Simulation summary

Crystal	Symmetry	Theory	Result
Ca2MgSn9	P4/mmm	r2SCAN	density of electronic states at ε$_F$ 0.34 per eV per atom
Ag(NH$_3$)Br	P2$_1$/m	r²SCAN+rVV10	hole effective mass along [10$\bar{1}$] 1.4 mₑ; effective hole mass 25° away from the [101] direction 2.4 mₑ; m*$_h$,b 2.6 mₑ
Mg$_2$AgAl	Cmcm	r2SCAN	interband contribution to ε$_2$ at 3 eV 8.1; interband contribution to ε$_2$ at 5 eV 1.7
HfRu$_6$Al$_5$	Immm	r2SCAN	unscreened Drude plasma energy 4.57 eV; lowest bare plasma energy over all polarisations 3.98 eV; lowest plasmon energy 22.46 eV; −ε$_1$/ε$_2$ at 633 nm 0.02; total solar absorptance of an opaque surface 42 %; visible light transmittance of a 10 nm film 45 %